K3Ac2BiO6 (C2/m, No. 12) was studied in r²SCAN, where its Ac 6d electron count per atom (filled states) equals 1.1, its normalized first moment of the occupied Ac 6d projected density of states about the VBM equals -2.02 eV, its Ac 5f electron count per atom (filled states) equals 0.5, its normalized first moment of the occupied Ac 5f projected density of states about the VBM equals -1.53 eV, its O 2p electron count per atom (filled states) equals 4.9 and its normalized first moment of the occupied O 2p projected density of states about the VBM equals -1.48 eV. Ba2In2Sn2As (C2/m) was studied in r²SCAN, where its formation energy from the elements equals -0.64 eV/atom. Y2AuSb4 (P-4m2, No. 115) was studied in r2SCAN+rVV10, where its position of the reflectivity dip equals 480 nm and its reflectance R(λ_dip) equals 45 %. Within r²SCAN, CaNiIn2 (Cmcm, No. 63) is found to have an absolute value of the nuclear quadrupole coupling constant of nickel of 7.74 MHz, a maximum nickel nuclear quadrupole resonance (NQR) frequency of 3.93 MHz, a V_zz(In) of 9.45 ×10²¹ V/m², an asymmetry parameter η of the In EFG tensor of 0.31, an absolute value of the nuclear quadrupole coupling constant of indium of 176 MHz and a maximum indium nuclear quadrupole resonance (NQR) frequency of 29.2 MHz. BaMg2Sn2O7 (I4/mmm) was studied in r²SCAN, where its hole eff. mass (ab plane) equals 1.0 m₀. PdCu5Zn2 (Pbam, No. 55) was studied in r²SCAN, where its reflectivity (450 nm) equals 58 %, its reflectivity (550 nm) equals 70 %, its reflectivity (633 nm) equals 75 % and its reflectivity (650 nm) equals 76 %. BaNiIn (C2/m, No. 12) was studied in r²SCAN, where its resistivity–mean free path product along the worst axis equals 56.9 ×10⁻¹⁶ Ω m². Within r²SCAN, Pd2InSn2 (Pmmn, No. 59) is found to have a real dielectric function ε_1(633 nm) of -11 and an absorptive part ε_2 of the complex permittivity for 633 nm light of 26. Within r²SCAN, NaPbO(AsO4) (C2/c, No. 15) is found to have an energy separation ΔE to the next valence band of 0.13 eV. Ni2RuS4 (Imma, No. 74) was studied in r²SCAN, where its V_zz(Ru) equals -8.09 ×10²¹ V/m², its asymmetry parameter η of the Ru EFG tensor equals 0.45, its absolute value of the nuclear quadrupole coupling constant of ruthenium equals 90.0 MHz and its maximum ruthenium nuclear quadrupole resonance (NQR) frequency equals 26.0 MHz. CaMg5In2 (Immm, No. 71) was studied in r²SCAN, where its Drude plasma energy ħΩ_p equals 4.73 eV, its root-mean-square Fermi velocity equals 7.62 ×10⁵ m/s, its resistivity–mean free path product (ρλ) equals 18.9 ×10⁻¹⁶ Ω m², its lowest free-carrier plasma energy equals 3.43 eV, its largest principal plasma frequency equals 6.27 eV and its product of bulk resistivity and mean free path (ρ_0λ) along the optimal axis equals 13.4 ×10⁻¹⁶ Ω m². Within r²SCAN, MgAu6In (Amm2, No. 38) is found to have an abs. cross section per particle volume (small sphere in water, 400–700 nm) of 25 μm²/μm³ and an abs. cross section per particle volume (small sphere in water, 700–1350 nm) of 1.5 μm²/μm³.